formula  case  functional  remark  vertical level above valence band (charge +1 to 0) [eV]  vertical level below conduction band (charge +1 to 0) [eV]  vertical level above valence band (charge 0 to +1) [eV]  vertical level below conduction band (charge 0 to +1) [eV]  vertical level above valence band (charge 0 to -1) [eV]  vertical level below conduction band (charge 0 to -1) [eV]
a-SiO2  point defect Rh_{Si}, ⟨…⟩ over sites  hybrid DFT (HSE06)  this method missed its lab check; a learned potential made the glass; HSE06 spreads holes too much in silica  2.75  4.74  0.27  7.22  4.77  2.73